First-principles data

## O-deficient site (V_O) with added H close to the a-Al2O3/a-InGaZnO4 interface, 2.0 Å into the amorphous Al2O3 from interface 1
HISS results
remark: one site in one model; a metastable level in HSE06; the passivant doesn't stay bonded at the defect; its depth differs with its charge; the same calculation in HSE06 missed its lab check
+2/+1 trap level above the valence band edge of amorphous InGaZnO4: 2.37 eV

## an O vacancy with added 2 H near the interface of amorphous SiO2 on amorphous InGaZnO4 (model 2), 2.3 Å into the amorphous InGaZnO4 from interface 1
HISS results
remark: one site in one model; a metastable level in HSE06; the glass itself may hold the carrier; the same calculation in HSE06 missed its lab check
+1/0 trap level above the valence band edge of amorphous InGaZnO4: 2.67 eV

## interstitial hydrogen near the interface between amorphous HfO2 and the underlying amorphous InGaZnO4, 3.7 Å into the amorphous HfO2 from interface 2, bonded to 1 O at charge +1, bonded to 2 Hf at charge -1
hybrid DFT (HSE06) results
remark: one site in one model; one charge is only metastable; its depth differs with its charge; this method missed its lab check
+1/-1 trap level above the valence band edge of amorphous InGaZnO4: 3.83 eV
(+1/-1) charge transition level below the CBM of amorphous InGaZnO4: -1.21 eV
+1/-1 trap level above the valence band edge of amorphous HfO2: 3.40 eV
(+1/-1) charge transition level below the CBM of amorphous HfO2: 2.15 eV